First-principles data

Q: What does HSE06 give for the (100) orthorhombic CdHg<sub>2</sub>SeTe<sub>2</sub> surface in #44 (film thickness 4.5 Å)?
A: The EA is 3.8 eV.

Q: What does MACE-MPA-0 (machine-learned potential) give for cubic HfZrIr<sub>4</sub> in #216?
A: The VRH Poisson's ratio is 0.345, the longitudinal sound speed in the polycrystalline material is 4.597 km s⁻¹, the aggregate shear-wave velocity V<sub>S</sub> is 2.233 km s⁻¹ and the Debye temperature from elastic constants is 291.1 K.

Q: What does rVV10 give for Co3NiO8 in R-3m (remark: without LO-TO splitting)?
A: The highest-frequency Γ mode without LO–TO splitting is 569 1/cm.

Task: estimate the HSE06 result for triclinic Ga<sub>2</sub>Al<sub>3</sub>InN<sub>6</sub> in #1.
Answer: photon energy at which the absorption coefficient reaches 10 μm⁻¹ 4.540 eV, R at 589 nm 14.19 %, refractive index at 589 nm 2.208, extinction coefficient k at 589 nm 0.000, refractive index at 193 nm 2.643 and extinction coefficient k at 193 nm 0.581

Task: estimate the PBEsol result for substitutional Ga on the Si site in tetragonal CaPd<sub>2</sub>GeSi in #107 (1 of 5 replaced).
Answer: substitutional energy 0.3 eV

Q: What does r2SCAN give for tetragonal PtPdNi<sub>2</sub> in #123?
A: The average DOS within approximately ±0.4 eV of the Fermi level is 1.122 states/eV per atom, the spin polarization near E<sub>F</sub> is -64.76 % and the maximum local spin moment is 0.884 μ_B.

Task: estimate the PET-MAD-S 1.6 (machine-learned potential) result for substitutional Al on the Nb site in α-NbPd<sub>3</sub> (1 of 9 replaced).
Answer: substitutional energy -0.8 eV

Q: What does PBEsol give for the (001) monoclinic RhCo surface in #12 (film thickness 8.6 Å)?
A: The work function φ is 4.8 eV.

Q: What does PBEsol give for substitutional Sb on the Te site in tetragonal HgZnTe<sub>2</sub> in #122 (1 of 16 replaced)?
A: The substitutional energy is 1.1 eV.

Task: estimate the PBEsol result for a neutral Pt-site vacancy in orthorhombic Y<sub>2</sub>PtSi<sub>3</sub> in #69 (24-site supercell).
Answer: average DOS within approximately ±0.4 eV of the Fermi level 0.374 states/eV per atom

Task: estimate the PBEsol result for Ba3SnN in P63/mmc.
Answer: V/N 33 Å^3/atom

Task: estimate the HSE06 result for substitutional Ag on the Pt site (site 4 of 4) in rhombohedral Ti<sub>4</sub>Pt<sub>4</sub>Ge<sub>3</sub>Si in #160 (1 of 12 replaced) (remark: doubtful: the cells may be in different spin or electronic states, so their differences needn't come from the stated change).
Answer: calculated maximum gap around the Fermi energy 1.180 eV, total spin moment per cell 0.500 μ_B and maximum local spin moment 0.111 μ_B